When MgAl<sub>2</sub> intermetallic (space group Fd-3m) is calculated with isotropic Eliashberg theory in PBEsol, the superconducting transition temperature from isotropic Eliashberg theory is 1.0 K.
We ran isotropic Eliashberg theory in PBEsol on La<sub>2</sub>Cu intermetallic (space group Pnma) and found that its superconducting transition temperature from isotropic Eliashberg theory is 4.1 K.
When LaRuN2 (space group P4/mmm) is calculated with isotropic Eliashberg theory in PBEsol, the superconducting transition temperature from isotropic Eliashberg theory is 2.2 K.
When titanium rhodium boride (Ti<sub>2</sub>RhB<sub>2</sub>) (space group Cmmm) is calculated with isotropic Eliashberg theory in PBEsol, the superconducting transition temperature from isotropic Eliashberg theory is 0.7 K.
When NaSrAg<sub>4</sub> intermetallic (space group F-43m) is calculated with isotropic Eliashberg theory in PBEsol, the superconducting transition temperature from isotropic Eliashberg theory is 0.0 K.
We ran isotropic Eliashberg theory in PBEsol on HfTiBe2 (space group Fm-3m) and found that its superconducting transition temperature from isotropic Eliashberg theory is 0.0 K.
When hafnium vanadium silicide (HfVSi) (space group P4/nmm) is calculated with isotropic Eliashberg theory in PBEsol, the superconducting transition temperature from isotropic Eliashberg theory is 0.0 K.
We ran isotropic Eliashberg theory in PBEsol on PdAg<sub>2</sub>Au intermetallic (space group P4/mmm) and found that its superconducting transition temperature from isotropic Eliashberg theory is 0.0 K.